{"compound": "Pb2MgSn2Te5", "space_group": "R-3m", "method": "PET-OMat-S (machine-learned potential)", "bulk modulus [GPa]": 39}
{"compound": "rutile titania", "measured": "bulk modulus = 217.1 GPa (rutile, isotropic polycrystalline average)", "method": "DFT (PBEsol)", "bulk modulus [GPa]": 227}
{"compound": "InKCl₃", "space_group": "No. 146", "method": "DFT (PBEsol)", "bulk modulus [GPa]": 19}
{"compound": "AlNiGe", "space_group": "No. 216", "method": "DFT (PBEsol)", "bulk modulus [GPa]": 133}